{"formula": "(2×1)-reconstructed Si(100) carrying one H on every dimer atom", "case": "etch step H2O2(g) → H2O (near the surface, with no covalent bond to it) + O (on the site's own Si and its neighbour Ge), with the surface's Si-Ge (the named bond) parted (the first reaction of H2O2 near the Si-Ge dimer bond of (*Ge)2(*GeH)SiH; Ge in place of three of the site's Si neighbours), lateral cell area of 1.18 nm²", "xc": "HSE06-D3(BJ)//r²SCAN+rVV10 with a ωB97M-V cluster correction", "remark": "not checked against measurements", "adsorption energy before reaction (negative if bound) [eV]": -0.23, "reaction energy (from the separated reactants to the product) [eV]": -4.78}
{"formula": "H-covered Si0.5Ge0.5(001) 2×1 surface, epitaxially strained by −2.0% to match Si", "case": "reaction Si3H8(g) + H* → SiH3* + Si2H6(g) (exchange with a surface group; the molecule's Si atom gives one of its own H atoms to the leaving group, and takes the surface's) at a surface Si atom, 2.36 nm² slab cell", "xc": "HSE06-D3(BJ)//r²SCAN+rVV10", "remark": "not checked against measurements; one random arrangement of the alloy", "adsorption energy before reaction (negative if bound) [eV]": -0.68, "reaction energy (from the separated reactants to the separated products) [eV]": -0.33, "reaction energy (from the separated reactants to the adsorbed products, before desorption) [eV]": -0.64, "desorption energy of the gaseous product [eV]": 0.30}